We ran DFT-PBEsol on ordered PbS0.5Se0.5 (R-3m) and found that its lattice constant a is 4.239 Å, its lattice constant c is 20.76 Å, its density is 8.104 g/cm³, its mean distance to the nearest neighbour is 2.978 Å and its shortest distance between two atoms is 2.958 Å.
When As2 In4 N1 P1 (P1) is calculated with DFT-PBE, the lattice constant a is 4.126 Å, the lattice constant b is 7.153 Å and the lattice constant c is 7.181 Å.